First-principles data

With DFT (PBEsol), we obtain for monoclinic Ag3La3Zn8 in C2/m, #12 a density of states within about 0.4 eV of the Fermi energy of 0.563 states/eV per atom. With HSE06 hybrid DFT, we obtain for trigonal Al2C2Ti3V in P-3m1, #164 a density of states within about 0.4 eV of the Fermi energy of 0.290 states/eV per atom. With r2SCAN meta-GGA, we obtain for Cr substituting for Cu (site 1 of 2) in Cu3SbS4 in Pmn21 (1 in 12) a density of states within about 0.4 eV of the Fermi energy of 0.401 states/eV per atom. Calculations on the neutral v_Pd defect (next to 12 Au) in monoclinic Au7Pd3 in C2/m, #12 (cell size N_atoms = 30) with r2SCAN+SOC yield a density of states within about 0.4 eV of the Fermi energy of 0.366 states/eV per atom. Calculations on the neutral v_Ti defect in cubic Fe2IrTi in F-43m, #216 (cell size N_atoms = 32) with DFT (PBEsol) yield a density of states within about 0.4 eV of the Fermi energy of 0.687 states/eV per atom, a degree of spin polarisation around EF of -9.53 %, a net spin magnetic moment per cell of 39.55 μB and a maximum spin magnetic moment on a single atom of 2.803 μB. With r2SCAN meta-GGA, we obtain for the neutral Ti_Ni defect (site 4 of 4) in tetragonal Ni9Sb2Ti in P4/mmm, #123 (cell size N_atoms = 48) a density of states within about 0.4 eV of the Fermi energy of 0.680 states/eV per atom. Calculations on tetragonal IrRuSi2Sr in I-4m2, #119 with OFR2 yield a density of states within about 0.4 eV of the Fermi energy of 0.405 states/eV per atom. Calculations on the Hg_Au defect in tetragonal AuLa2Ni4Sb3 in P-4m2, #115 (sublattice concentration 1/4) with SOGGA yield a density of states within about 0.4 eV of the Fermi energy of 0.578 states/eV per atom. With r2SCAN+rVV10, we obtain for the Mo_V defect (8-fold site) in hexagonal As3CV5 in P63/mcm, #193 (sublattice concentration 1/20) a density of states within about 0.4 eV of the Fermi energy of 0.808 states/eV per atom. With r2SCAN meta-GGA, we obtain for C substituting for N in Sr2RhPtN in P4/mmm (1 in 6) a density of states within about 0.4 eV of the Fermi energy of 0.391 states/eV per atom. With r2SCAN meta-GGA, we obtain for the neutral v_N defect (next to 2 Hf and 4 Ti) in monoclinic C2HfN3Ti4 in C2/m, #12 (cell size N_atoms = 30) a density of states within about 0.4 eV of the Fermi energy of 0.315 states/eV per atom. Calculations on cubic Al in Fm-3m, #225 with DFT (PBEsol) (remark: doubtful: the k-mesh, or the interpolation on it, may be too coarse) yield a density of states within about 0.4 eV of the Fermi energy of 0.419 states/eV per atom.